{"compound": "CaCd9Co2", "space_group": "P6/mmm, No. 191", "method": "DFT-LDA", "N(E) within ~0.4 eV of EF [states/eV per atom]": 0.690, "spin polarization around the Fermi energy [%]": -32.51, "maximum spin magnetic moment on a single atom [Bohr magnetons]": 0.802}
{"compound": "InGaSe2", "space_group": "P63mc, No. 186", "method": "r2SCAN+rVV10", "formation energy per atom [eV/atom]": -0.64}
{"compound": "NbVO5", "space_group": "Pnma, No. 62", "method": "r2SCAN meta-GGA", "magnetization M [Bohr magnetons per atom]": 0.00}
{"compound": "Pd6GeSi2", "space_group": "P-62m, No. 189", "system": "+3% (0001) biaxial strain", "method": "DFT (PBEsol)", "N(E) within ~0.2 eV of EF [states/eV per atom]": 0.209, "average in-plane normal stress (+ tensile, − compressive) [GPa]": 2.642}
{"compound": "rock-salt PbTe", "space_group": "Fm-3m", "system": "+1% biaxial strain in the (001) plane", "method": "DFT-LDA", "calculated lowest direct band-gap energy E_dir [eV]": 0.586, "lab value": "unstrained PbTe (rocksalt, Fm-3m): smallest direct gap 0.32 eV (300 K, direct)"}
{"compound": "ε-Ag3Sn", "space_group": "Pmmn, No. 59", "system": "+0.75% (001) biaxial strain", "method": "DFT (PBE)", "longest center-to-vertex distance in the Sn coordination polyhedron [angstrom]": 3.067, "out-of-plane strain ε⊥ for the (001) orientation [%]": -0.898}
{"compound": "Bi3N5", "space_group": "Imm2", "method": "SCAN", "N(E) within ~0.2 eV of EF [states/eV per atom]": 0.334}
{"compound": "antimony", "system": "sheet", "method": "vdW-DF-cx", "average in-plane Young's modulus Y2D [N/m]": 33.63}
{"compound": "Ir4GeSi3", "space_group": "R3, No. 146", "method": "MACE-MPA-0 (machine-learned potential)", "K0 [GPa]": 272}
{"compound": "YScAuGa", "space_group": "P-43m", "system": "at 3 GPa", "method": "DFT (PBEsol)", "volume per atom [Å3/atom]": 19.9}
{"compound": "SiSn", "space_group": "R-3m, No. 166", "method": "revPBE", "calculated band gap [eV]": 0.00}
{"compound": "SnMgSiGeN4", "space_group": "Cm, No. 8", "system": "-1% (001) biaxial strain", "method": "r2SCAN meta-GGA", "E(ε) − E(0) [meV atom⁻¹]": 2.410, "average in-plane normal stress (+ tensile, − compressive) [GPa]": -2.813}